tetragonal CuKO (I4/mmm, no. 139), holes | r2SCAN + spin-orbit coupling (remark: The undoped crystal's own electrons and holes change the coefficient by 10 μV/K or more up to 10¹⁸ per cm³ at 900 K, and the second set's often at heavier doping and lower temperature too. Those values hang on the gap, and on giving electrons and holes the same relaxation time. r2SCAN usually makes a gap too narrow; The holes are so heavy that they may hop rather than move in bands, which the calculation assumes) | Seebeck coefficient at 300 K and a carrier concentration of 1e+18 cm⁻³: 721 μV K⁻¹ | Seebeck coefficient at 300 K and a carrier concentration of 1e+19 cm⁻³: 522 μV K⁻¹ | Seebeck coefficient at 300 K and a carrier concentration of 1e+20 cm⁻³: 324 μV K⁻¹ | Seebeck coefficient at 300 K and a carrier concentration of 1e+21 cm⁻³: 128 μV K⁻¹
antifluorite Rb<sub>2</sub>O (Fm-3m, no. 225), n-type carriers | r2SCAN + spin-orbit coupling | Seebeck coefficient at 300 K and a carrier concentration of 1e+18 cm⁻³: -365 μV K⁻¹ | Seebeck coefficient at 300 K and a carrier concentration of 1e+19 cm⁻³: -178 μV K⁻¹ | Seebeck coefficient at 300 K and a carrier concentration of 1e+20 cm⁻³: -52 μV K⁻¹
rock-salt PrN, n-type carriers | r2SCAN + spin-orbit coupling (remark: The undoped crystal's own electrons and holes change the coefficient by 10 μV/K or more up to 10¹⁹ per cm³ at 300 K, up to 10¹⁹ at 600 K and up to 10²⁰ at 900 K, and the second set's often at heavier doping and lower temperature too. Those values hang on the gap, and on giving electrons and holes the same relaxation time. r2SCAN usually makes a gap too narrow. In the DFT code and without spin-orbit coupling, HSE06 gives these bands a gap of 0.54 eV) | Seebeck coefficient at 300 K and a carrier concentration of 1e+18 cm⁻³: -104 μV K⁻¹ | Seebeck coefficient at 300 K and a carrier concentration of 1e+19 cm⁻³: -140 μV K⁻¹ | Seebeck coefficient at 300 K and a carrier concentration of 1e+20 cm⁻³: -59 μV K⁻¹
monoclinic NbScS<sub>4</sub> (C2/m, no. 12), holes | HSE06 + spin-orbit coupling | Seebeck coefficient at 300 K and a carrier concentration of 1e+18 cm⁻³: 539 μV K⁻¹ | Seebeck coefficient at 300 K and a carrier concentration of 1e+19 cm⁻³: 346 μV K⁻¹ | Seebeck coefficient at 300 K and a carrier concentration of 1e+20 cm⁻³: 159 μV K⁻¹ | Seebeck coefficient at 300 K and a carrier concentration of 1e+21 cm⁻³: 45 μV K⁻¹
RbSc(SeO3)2 (P63mc), holes | r2SCAN + spin-orbit coupling | Seebeck coefficient at 300 K and a carrier concentration of 1e+18 cm⁻³: 688 μV K⁻¹ | Seebeck coefficient at 300 K and a carrier concentration of 1e+19 cm⁻³: 490 μV K⁻¹ | Seebeck coefficient at 300 K and a carrier concentration of 1e+20 cm⁻³: 292 μV K⁻¹ | Seebeck coefficient at 300 K and a carrier concentration of 1e+21 cm⁻³: 94 μV K⁻¹
Sr2MgGe2O7 (P-421m), holes | r2SCAN + spin-orbit coupling (remark: The holes are so heavy that they may hop rather than move in bands, which the calculation assumes) | Seebeck coefficient at 300 K and a carrier concentration of 1e+18 cm⁻³: 828 μV K⁻¹ | Seebeck coefficient at 300 K and a carrier concentration of 1e+19 cm⁻³: 630 μV K⁻¹ | Seebeck coefficient at 300 K and a carrier concentration of 1e+20 cm⁻³: 432 μV K⁻¹ | Seebeck coefficient at 300 K and a carrier concentration of 1e+21 cm⁻³: 236 μV K⁻¹
tetragonal TiSr<sub>3</sub>O<sub>5</sub> (I4/mcm, no. 140), holes | HSE06 + spin-orbit coupling | Seebeck coefficient at 300 K and a carrier concentration of 1e+18 cm⁻³: 763 μV K⁻¹ | Seebeck coefficient at 300 K and a carrier concentration of 1e+19 cm⁻³: 565 μV K⁻¹ | Seebeck coefficient at 300 K and a carrier concentration of 1e+20 cm⁻³: 366 μV K⁻¹ | Seebeck coefficient at 300 K and a carrier concentration of 1e+21 cm⁻³: 171 μV K⁻¹
orthorhombic InCa<sub>3</sub>P<sub>3</sub> (Pnma, no. 62), holes | HSE06 + spin-orbit coupling | Seebeck coefficient at 300 K and a carrier concentration of 1e+18 cm⁻³: 456 μV K⁻¹ | Seebeck coefficient at 300 K and a carrier concentration of 1e+19 cm⁻³: 268 μV K⁻¹ | Seebeck coefficient at 300 K and a carrier concentration of 1e+20 cm⁻³: 118 μV K⁻¹ | Seebeck coefficient at 300 K and a carrier concentration of 1e+21 cm⁻³: 26 μV K⁻¹